Calculated properties

Calculations on tetragonal Ir2NiZr in P4/mmm with BEEF-vdW yield a density of states within about 0.2 eV of the Fermi level of 0.896 states/eV per atom, a mean Fermi velocity of 3.521 10⁵ m/s, a Drude plasma energy (mean over directions) of 5.132 eV, a Drude plasma energy (in the basal plane) of 5.434 eV, a Drude plasma energy (along c) of 4.466 eV and a resistivity times mean free path, ρλ (mean over directions) of 8.823 10⁻¹⁶ Ω m². Calculations on orthorhombic AgBaGePdSn in Imm2 with MS-PBEl yield a density of states within about 0.2 eV of the Fermi level of 0.533 states/eV per atom. With HSE06, we obtain for rhombohedral AlAs3Ga4N2 in R3m (+1% biaxial strain in the (0001) plane) a density of states within about 0.2 eV of the Fermi level of 0.068 states/eV per atom, an energy relative to the unstrained cell of 1.990 meV/atom and a mean in-plane stress, positive in tension of 1.767 GPa. With HSE06, we obtain for tetragonal Ag2YZn2 in I4/mmm (+1.2% biaxial strain in the (110) plane) a density of states within about 0.2 eV of the Fermi level of 0.452 states/eV per atom, an energy relative to the unstrained cell of 2.625 meV/atom and a mean in-plane stress, positive in tension of 1.675 GPa. With PBEsol, we obtain for tetragonal CuIrW2 in I4/mmm a density of states within about 0.2 eV of the Fermi level of 1.078 states/eV per atom, a mean Fermi velocity of 3.219 10⁵ m/s, a shear modulus (Hill average) of 86.46 GPa, a Young's modulus (Hill average) of 236.6 GPa, an elastic constant C11 of 343.1 GPa and an elastic constant C12 of 317.7 GPa. Calculations on tetragonal GeNiPd in P4/nmm (+1.5% biaxial strain in the (110) plane) with HSE12s yield a density of states within about 0.2 eV of the Fermi level of 0.135 states/eV per atom, an energy relative to the unstrained cell of 6.126 meV/atom and a mean in-plane stress, positive in tension of 4.766 GPa. Calculations on tetragonal CuZn2Zr3 in P4/mmm (on the lattice of Ti3CuZn2) with PBEsol+SOC yield a density of states within about 0.2 eV of the Fermi level of 0.741 states/eV per atom. With HSE06, we obtain for CoIrGe2 in Pmn21 (remark: doubtful: it relaxed to a cell whose proportions differ from the given one's by over 8%) a density of states within about 0.2 eV of the Fermi level of 0.213 states/eV per atom. Calculations on tetragonal CCuLa2Pt in P4/mmm with optB88-vdW yield a density of states within about 0.2 eV of the Fermi level of 0.789 states/eV per atom. Calculations on hexagonal CoSn in P63/mmc with LAK yield a density of states within about 0.2 eV of the Fermi level of 0.834 states/eV per atom and a mean Fermi velocity of 3.485 10⁵ m/s. Calculations on trigonal Al4AsN2P in P3m1 (on the lattice of Ga4N2PAs) with r2SCAN-L yield a density of states within about 0.2 eV of the Fermi level of 0.053 states/eV per atom. Calculations on La3GaC in Pm-3m (on the lattice of Gd3GaC) with HSE06 yield a density of states within about 0.2 eV of the Fermi level of 0.524 states/eV per atom.